DFT results

We ran hybrid DFT (HSE06) on Sr3ScV2O9 in No. 164 and found that its size of the largest magnetic moment inside any vanadium atomic sphere is 0.71 μ_B.

When K4CdBr6 in R-3c is calculated with r2SCAN+rVV10, the ⟨V_Bader⟩(K) is 21.7 Å^3, the ⟨V_Bader⟩(Cd) is 16.8 Å^3 and the ⟨V_Bader⟩(Br) is 40.6 Å^3.

We ran DFT (r2SCAN) on BaSr4Mg5 in P4/mmm and found that its imaginary dielectric function ε2 (interband only) at 0.5 eV is 64, its imaginary dielectric function ε2 (interband only) at 0.75 eV is 28, its imaginary dielectric function ε2 (interband only) at 1 eV is 12, its imaginary dielectric function ε2 (interband only) at 1.25 eV is 8.6, its imaginary dielectric function ε2 (interband only) at 1.5 eV is 9.0 and its imaginary dielectric function ε2 (interband only) at 2 eV is 12.

When C12H19N3O5 in No. 5 is calculated with r2SCAN with spin–orbit coupling, the VB spin splitting is 0.00 meV and the conduction-band spin splitting Δc is 0.00 meV.